HSE06@PBE gives Sr2BiNbO6 (space group Amm2) a computed band gap of 4.44 eV.
r2SCAN0 gives Sc2InAlN4 (space group Pmmm) (-1.5% biaxial strain in the (001) plane) a computed band gap of 2.98 eV.
optB86b-vdW gives In4Te2SeS (space group P3m1) (remark: doubtful: the gap is so narrow that the bands may be crossed or inverted) a computed band gap of 0.12 eV.
r2SCAN0 predicts that ordered Hg0.5Zn0.5Se (space group P3m1) has a computed band gap of 1.58 eV.
DFT (LDA) gives a sheet of TiZrPTe2 a computed band gap of 0.00 eV.
rev-vdW-DF2 gives InB7N8 (space group Cmm2) (at 4 GPa) a computed band gap of 2.44 eV.
PBE+D3 predicts that AlB2N3 (space group Amm2) (at 4 GPa) has a computed band gap of 1.86 eV.
DFT-PBEsol gives RbAu4Cd6 (space group P-6m2) a computed band gap of 0.00 eV.